## hydroxylated (0001) surface of α-Al2O3 at a bridging OH coverage of 15.3 nm⁻², band of the antisymmetric Si-C stretch of CH3 bonded to Si (mixed with the rock of CH3 bonded to Si; 2 modes per cell) at the reacting site after the step O-H* + SiMe3(NMe2) → O-SiMe3* + HNMe2, simulation cell of 1.4 nm²
PBEsol results
remark: the product may have lower forms
mean length of the stretching bonds: 1.882 Å